C10H12N2O7 (P1) was studied in r²SCAN+rVV10, where its number of electrons in occupied 2p states per N atom equals 3.7 and its VBM-referenced center of mass of the occupied N 2p partial DOS equals -5.11 eV.
Pb(PF6)Br (P1) was studied in r2SCAN, where its number of electrons in occupied 6s states per Pb atom equals 2.0, its VBM-referenced center of mass of the occupied Pb 6s partial DOS equals -5.96 eV, its number of electrons in occupied 6p states per Pb atom equals 0.8, its VBM-referenced center of mass of the occupied Pb 6p partial DOS equals -2.49 eV, its number of electrons in occupied 3p states per P atom equals 0.8 and its VBM-referenced center of mass of the occupied P 3p partial DOS equals -7.37 eV.
Within r2SCAN, K2Pt(CN)6 (P-31m) is found to have a number of electrons in occupied 3p states per K atom of 6.0, a VBM-referenced center of mass of the occupied K 3p partial DOS of -9.64 eV, a number of electrons in occupied 5d states per Pt atom of 8.2, a VBM-referenced center of mass of the occupied Pt 5d partial DOS of -3.84 eV, a number of electrons in occupied 2p states per C atom of 2.6 and a VBM-referenced center of mass of the occupied C 2p partial DOS of -1.89 eV.
Co2Mn3Ti(PO4)6 (P1) was studied in r²SCAN+U, where its number of electrons in occupied 3d states per Co atom equals 7.1, its VBM-referenced center of mass of the occupied Co 3d partial DOS equals -3.14 eV, its number of electrons in occupied 3d states per Mn atom equals 4.8, its VBM-referenced center of mass of the occupied Mn 3d partial DOS equals -4.16 eV, its number of electrons in occupied 3d states per Ti atom equals 1.9 and its VBM-referenced center of mass of the occupied Ti 3d partial DOS equals -4.92 eV.
Within r2SCAN, LaAgZnAl2 (I-4m2) is found to have a number of electrons in occupied 5d states per La atom of 2.3, a centre of gravity of the occupied La 5d states with respect to the Fermi energy of -1.87 eV, a number of electrons in occupied 4f states per La atom of 0.1, a centre of gravity of the occupied La 4f states with respect to the Fermi energy of -1.49 eV, a number of electrons in occupied 4d states per Ag atom of 9.7 and a centre of gravity of the occupied Ag 4d states with respect to the Fermi energy of -5.39 eV.
Hg2SnSe4 (I-4) was studied in r²SCAN+rVV10, where its number of electrons in occupied 5d states per Hg atom equals 10, its VBM-referenced center of mass of the occupied Hg 5d partial DOS equals -6.46 eV, its number of electrons in occupied 5s states per Sn atom equals 1.3, its VBM-referenced center of mass of the occupied Sn 5s partial DOS equals -8.07 eV, its number of electrons in occupied 5p states per Sn atom equals 2.1 and its number of electrons in occupied 4p states per Se atom equals 4.7.
Within r²SCAN+rVV10, Tl3Bi2InSe6 (C2/m) is found to have a number of electrons in occupied 5s states per In atom of 1.0, a VBM-referenced center of mass of the occupied In 5s partial DOS of -5.93 eV, a number of electrons in occupied 5p states per In atom of 1.6, a number of electrons in occupied 4p states per Se atom of 4.5 and a VBM-referenced center of mass of the occupied Se 4p partial DOS of -2.41 eV.
Within r2SCAN, LiNbO3 (C2/m) is found to have a number of electrons in occupied 4d states per Nb atom of 2.5, a VBM-referenced center of mass of the occupied Nb 4d partial DOS of -3.48 eV, a number of electrons in occupied 2p states per O atom of 4.9 and a VBM-referenced center of mass of the occupied O 2p partial DOS of -1.95 eV.
LaNiGa (C2/m) was studied in r2SCAN, where its number of electrons in occupied 4s states per Ga atom equals 1.2, its centre of gravity of the occupied Ga 4s states with respect to the Fermi energy equals -6.59 eV, its number of electrons in occupied 4p states per Ga atom equals 2.2 and its centre of gravity of the occupied Ga 4p states with respect to the Fermi energy equals -2.23 eV.
Within r2SCAN, Zr6Ge2Si (P-62m) is found to have a number of electrons in occupied 4d states per Zr atom of 3.1, a centre of gravity of the occupied Zr 4d states with respect to the Fermi energy of -1.49 eV, a number of electrons in occupied 4s states per Ge atom of 1.4, a centre of gravity of the occupied Ge 4s states with respect to the Fermi energy of -8.63 eV, a number of electrons in occupied 4p states per Ge atom of 3.1 and a centre of gravity of the occupied Ge 4p states with respect to the Fermi energy of -2.52 eV.
Ba2Au4InGe3 (P-4m2) was studied in r2SCAN, where its number of electrons in occupied 5p states per In atom equals 2.3, its centre of gravity of the occupied In 5p states with respect to the Fermi energy equals -3.16 eV, its number of electrons in occupied 4s states per Ge atom equals 1.7, its centre of gravity of the occupied Ge 4s states with respect to the Fermi energy equals -8.31 eV, its number of electrons in occupied 4p states per Ge atom equals 3.2 and its centre of gravity of the occupied Ge 4p states with respect to the Fermi energy equals -2.91 eV.
Within r2SCAN, MoPt3 (Pmmn) is found to have a number of electrons in occupied 4d states per Mo atom of 5.1, a centre of gravity of the occupied Mo 4d states with respect to the Fermi energy of -3.40 eV, a number of electrons in occupied 5d states per Pt atom of 8.9 and a centre of gravity of the occupied Pt 5d states with respect to the Fermi energy of -4.00 eV.
Ho4GaSbS9 (Aea2) was studied in r2SCAN, where its number of electrons in occupied 5d states per Ho atom equals 1.8, its number of electrons in occupied 4s states per Ga atom equals 0.9, its VBM-referenced center of mass of the occupied Ga 4s partial DOS equals -7.56 eV, its number of electrons in occupied 4p states per Ga atom equals 1.7, its number of electrons in occupied 5s states per Sb atom equals 1.8 and its VBM-referenced center of mass of the occupied Sb 5s partial DOS equals -7.95 eV.
Within r²SCAN+rVV10, C12H10MnN4O10 (C2/c) is found to have a number of electrons in occupied 3d states per Mn atom of 5.2, a VBM-referenced center of mass of the occupied Mn 3d partial DOS of -1.69 eV, a number of electrons in occupied 2p states per C atom of 2.1, a VBM-referenced center of mass of the occupied C 2p partial DOS of -6.80 eV, a number of electrons in occupied 2p states per O atom of 4.8 and a VBM-referenced center of mass of the occupied O 2p partial DOS of -5.11 eV.
Within r2SCAN, Sr2Eu(PO4)2 (R-3m) is found to have a number of electrons in occupied 5d states per Eu atom of 0.7, a VBM-referenced center of mass of the occupied Eu 5d partial DOS of -7.62 eV, a number of electrons in occupied 4f states per Eu atom of 7.0, a VBM-referenced center of mass of the occupied Eu 4f partial DOS of -0.11 eV, a number of electrons in occupied 3p states per P atom of 1.0 and a VBM-referenced center of mass of the occupied P 3p partial DOS of -9.66 eV.
HfCd2In (P4/mmm) was studied in r2SCAN, where its number of electrons in occupied 5p states per In atom equals 2.8 and its centre of gravity of the occupied In 5p states with respect to the Fermi energy equals -3.06 eV.
Y2Pt3Ga9 (C2/c) was studied in r2SCAN, where its number of electrons in occupied 4p states per Ga atom equals 2.1 and its centre of gravity of the occupied Ga 4p states with respect to the Fermi energy equals -4.82 eV.
Within r2SCAN, Ca3CuIn3Sn2 (P-62m) is found to have a number of electrons in occupied 3d states per Cu atom of 9.7, a centre of gravity of the occupied Cu 3d states with respect to the Fermi energy of -3.01 eV, a number of electrons in occupied 5s states per In atom of 1.3, a centre of gravity of the occupied In 5s states with respect to the Fermi energy of -5.59 eV, a number of electrons in occupied 5p states per In atom of 2.5 and a centre of gravity of the occupied In 5p states with respect to the Fermi energy of -2.85 eV.
Ba2Sr3CaMg2Si4O16 (P3m1) was studied in r2SCAN, where its number of electrons in occupied 5p states per Ba atom equals 5.9, its VBM-referenced center of mass of the occupied Ba 5p partial DOS equals -10.15 eV, its number of electrons in occupied 3p states per Si atom equals 0.9, its VBM-referenced center of mass of the occupied Si 3p partial DOS equals -3.55 eV, its number of electrons in occupied 2p states per O atom equals 5.3 and its VBM-referenced center of mass of the occupied O 2p partial DOS equals -2.06 eV.
Within r2SCAN, Ti3Ta2Ge3 (P6_3/mcm) is found to have a number of electrons in occupied 3d states per Ti atom of 2.9, a centre of gravity of the occupied Ti 3d states with respect to the Fermi energy of -1.78 eV, a number of electrons in occupied 5d states per Ta atom of 4.2, a centre of gravity of the occupied Ta 5d states with respect to the Fermi energy of -2.73 eV, a number of electrons in occupied 4s states per Ge atom of 1.3 and a centre of gravity of the occupied Ge 4s states with respect to the Fermi energy of -9.65 eV.
Ni5Cu2Zn5 (C2/m) was studied in r2SCAN, where its number of electrons in occupied 3d states per Ni atom equals 9.1, its centre of gravity of the occupied Ni 3d states with respect to the Fermi energy equals -1.61 eV, its number of electrons in occupied 3d states per Cu atom equals 9.8, its centre of gravity of the occupied Cu 3d states with respect to the Fermi energy equals -3.27 eV, its number of electrons in occupied 3d states per Zn atom equals 10 and its centre of gravity of the occupied Zn 3d states with respect to the Fermi energy equals -7.56 eV.
Within r²SCAN+rVV10, Zr2Te3 (P2_1/m) is found to have a number of electrons in occupied 4d states per Zr atom of 3.0, a centre of gravity of the occupied Zr 4d states with respect to the Fermi energy of -2.68 eV, a number of electrons in occupied 5s states per Te atom of 1.7, a centre of gravity of the occupied Te 5s states with respect to the Fermi energy of -11.76 eV, a number of electrons in occupied 5p states per Te atom of 4.4 and a centre of gravity of the occupied Te 5p states with respect to the Fermi energy of -3.41 eV.
Nb4InC2As (P-6m2) was studied in r2SCAN, where its number of electrons in occupied 4d states per Nb atom equals 4.1, its centre of gravity of the occupied Nb 4d states with respect to the Fermi energy equals -3.39 eV, its number of electrons in occupied 5s states per In atom equals 1.1, its centre of gravity of the occupied In 5s states with respect to the Fermi energy equals -5.91 eV, its number of electrons in occupied 5p states per In atom equals 2.1 and its centre of gravity of the occupied In 5p states with respect to the Fermi energy equals -3.11 eV.
Within r2SCAN, PdAu2Bi (P4/mmm) is found to have a number of electrons in occupied 6p states per Bi atom of 3.1 and a centre of gravity of the occupied Bi 6p states with respect to the Fermi energy of -4.13 eV.